Computed values

formula & space group & method & remark & enthalpy of formation [eV/atom] & measured \\
\hline
CoNi$_{3}$Si$_{2}$ & P2$_{1}$/m & LDA & doubtful: it includes the strain energy of another functional's geometry & -0.62 & - \\
InGa$_{2}$AsP$_{2}$ & Cc & PBEsol & - & -0.30 & - \\
silicon carbide (SiC) & P$\bar{6}$m2 & LDA & doubtful: it includes the strain energy of another functional's geometry & 0.29 & SiC (phase not stated): formation enthalpy = -0.338 eV/atom (298 K, marked uncertain) \\
Al$_{3}$GaAs$_{2}$Sb$_{2}$ & Pmm2 & PBE+D3(BJ) & doubtful: it includes the strain energy of another functional's geometry & -0.21 & - \\
NbV$_{4}$Si$_{3}$ & I4/mcm & revTPSS & doubtful: it includes the strain energy of another functional's geometry & -0.60 & - \\
Ga3Sc2AlP5N & P31m & MACE-MPA-0 (machine-learned potential) & - & -0.52 & - \\
ordered TiS$_{1.5}$Te$_{0.5}$ & P3m1 & PBE+D3(BJ) & - & -1.12 & - \\
Al$_{5}$In$_{3}$P$_{2}$As$_{2}$Sb$_{4}$ & Cm & PBEsol & - & -0.19 & - \\